| crystal | space group | system | functional | result |
|---|---|---|---|---|
| TaNbC2 | P-6m2 | on the lattice of TaNbN2 | PBEsol | electronic DOS in a window of about ±0.2 eV centered on the Fermi energy 0.717 states/eV per atom; mean carrier speed at the Fermi energy 3.992 10⁵ m/s |
| cobalt nickel silicide Co$_{3}$NiSi$_{4}$ | #4 | +3% (100) biaxial strain | PBE | average volume per atom 11.5 Å3/atom |